{"compound": "Ti5Nb2O14", "space_group": "Cmmm", "method": "r²SCAN+U", "saturation magnetization [T]": 0.051, "P(E_F) [%]": 95}
{"compound": "SrAgAu2Ga2", "space_group": "P-3m1", "method": "DFT (r2SCAN)", "hyperbolic bandwidth [eV]": 0.34, "mean ε2 over 800–2500 nm (interband only, no Drude term)": 17}
{"compound": "gallium(III) antimonide (GaSb)", "space_group": "R3̄m, #166", "method": "r²SCAN+rVV10", "B/G": 1.64, "compressional wave velocity [km s⁻¹]": 4.19, "transverse sound velocity [km s⁻¹]": 2.43, "average speed of sound [km s⁻¹]": 2.69, "Debye temperature [K]": 262, "minimum lattice thermal conductivity [W/(m·K)]": 0.54, "measured": "GaSb (F-43m): longitudinal speed of sound = 4.26 km/s (298 K), transverse speed of sound = 2.52 km/s, Debye temperature = 265 K"}
{"compound": "TlAuI6", "space_group": "P-1", "method": "r²SCAN+rVV10", "volume per atom [A^3/atom]": 40}
{"compound": "CGaRuSc₂", "space_group": "P4/mmm, #123", "method": "DFT (r2SCAN)", "B_0 [GPa]": 140}
{"compound": "AgIrS₂", "space_group": "P6₃/mmc, #194", "method": "DFT (r2SCAN)", "formation enthalpy [eV per atom]": -0.4}
{"compound": "LiAlSeS", "space_group": "Cc", "method": "hybrid DFT (HSE06)", "calculated minimum direct band gap [eV]": 4.17, "calculated SOC-corrected band gap [eV]": 4.15}
{"compound": "Pd₂TaTi₃", "space_group": "P4/mmm, #123", "method": "DFT (r2SCAN)", "remark": "metallic, and in good metals electrons carry most of the heat", "B/G": 3.97, "compressional wave velocity [km s⁻¹]": 4.84, "transverse sound velocity [km s⁻¹]": 2.10, "average speed of sound [km s⁻¹]": 2.37, "Debye temperature [K]": 279, "minimum lattice thermal conductivity [W/(m·K)]": 0.78}
{"compound": "MnRh₃V₂", "space_group": "Cmmm, #65", "method": "DFT (r2SCAN)", "occupation n_3d per V atom": 3.8, "band center ε_3d − E_F of occupied V states [eV]": -2.19, "occupation n_3d per Mn atom": 5.5, "band center ε_3d − E_F of occupied Mn states [eV]": -2.82, "occupation n_4d per Rh atom": 8.3, "band center ε_4d − E_F of occupied Rh states [eV]": -3.08}
{"compound": "FrKPo₂", "space_group": "P6̄m2, #187", "method": "r²SCAN+rVV10", "average Bader volume per Fr atom [Å3]": 48.1, "average Bader volume per K atom [Å3]": 25.7, "average Bader volume per Po atom [Å3]": 61.8}
{"compound": "NbO₃Sr", "space_group": "P4/mbm, #127", "method": "DFT (r2SCAN)", "L*": 65, "CIE a*": 48, "CIELAB b*": 75, "CIELAB chroma C*": 89}
{"compound": "Zr4PdAl", "space_group": "I422", "method": "DFT (r2SCAN)", "volume per atom [A^3/atom]": 20}
{"compound": "Cl₄F₂HfRb₂", "space_group": "C2/m, #12", "method": "r²SCAN+rVV10", "energy above the hull (EAH) [meV atom⁻¹]": 22, "cohesion energy [eV per atom]": 4.52, "D_calc [g cm⁻³]": 4.00, "E_form (SOC) [eV per atom]": -2.810}
{"compound": "BaCa₂La", "space_group": "P4/mmm, #123", "method": "DFT (r2SCAN)", "volume per atom [A^3/atom]": 47}
{"compound": "C₁₀H₈Cl₂N₂S₂Sn", "space_group": "C2/c, #15", "method": "r²SCAN with spin–orbit coupling", "valence-band spin splitting [meV]": 0.00, "valence-band spin-splitting strength α_v [eV Å]": 0.00, "spin-orbit-induced spin splitting in the conduction band [meV]": 0.00, "spin-splitting strength α in the conduction band [eV Å]": 0.00}
{"compound": "LiMn2SnO6", "space_group": "P1", "method": "r²SCAN+U", "occupation n_2p per O atom": 5.0, "mean energy of the filled oxygen 2p states measured from the valence band edge [eV]": -3.64}
{"compound": "Y6Bi3As2Te", "space_group": "C2/m", "method": "r²SCAN+rVV10", "abs. cross section per particle volume (small sphere in water, 400–700 nm) [μm²/μm³]": 10, "abs. cross section per particle volume (small sphere in water, 700–1350 nm) [μm²/μm³]": 4.1}
{"compound": "ordered In₀.₈Ga₀.₂Br", "space_group": "I4/m, #87", "method": "r²SCAN+rVV10", "occupation n_4p per Br atom": 5.3, "mean energy of the filled bromine 4p states measured from the valence band edge [eV]": -3.16}
{"compound": "Bi2AuPuO8", "space_group": "P-1", "method": "r²SCAN+U", "nearest-neighbour Pu–O distance [angstrom]": 1.84, "nearest-neighbour Au–O distance [angstrom]": 2.00, "nearest-neighbour Bi–O distance [angstrom]": 2.17}
{"compound": "Ag₂As₄Ba₃", "space_group": "C2/m, #12", "method": "r²SCAN+rVV10", "occupation n_4p per As atom": 4.3, "band center ε_4p − E_F of occupied As states [eV]": -2.38}
{"compound": "ScTiZn₂", "space_group": "P4/mmm, #123", "method": "DFT (r2SCAN)", "3d-projected local density of states at the Fermi level per eV per scandium atom": 0.53, "3d-projected local density of states at the Fermi level per eV per titanium atom": 0.64, "3d-projected local density of states at the Fermi level per eV per zinc atom": 0.008}
{"compound": "Ga₄La₃Sc₄", "space_group": "Immm, #71", "method": "DFT (r2SCAN)", "11 component of the elastic stiffness tensor in Voigt notation [GPa]": 103, "12 component of the elastic stiffness tensor in Voigt notation [GPa]": 50.7, "13 component of the elastic stiffness tensor in Voigt notation [GPa]": 30.3, "22 component of the elastic stiffness tensor in Voigt notation [GPa]": 66.3, "23 component of the elastic stiffness tensor in Voigt notation [GPa]": 38.8, "33 component of the elastic stiffness tensor in Voigt notation [GPa]": 129}
{"compound": "Na3BiO(OH)4·2H2O", "space_group": "P-1", "method": "hybrid DFT (HSE06)", "calculated minimum direct band gap [eV]": 5.48, "calculated SOC-corrected band gap [eV]": 5.06, "calculated minimum direct band gap with spin-orbit coupling [eV]": 5.14}
{"compound": "Ba2SrMg2", "space_group": "Cmmm", "method": "DFT (r2SCAN)", "remark": "elastically unstable", "44 component of the elastic stiffness tensor in Voigt notation [GPa]": -19.9, "55 component of the elastic stiffness tensor in Voigt notation [GPa]": 15.0, "66 component of the elastic stiffness tensor in Voigt notation [GPa]": 11.6}